crystal	space group	method	formation energy [eV/atom]
Ti2TeSe6	C2/m, No. 12	r2SCAN+D3(BJ)	-0.84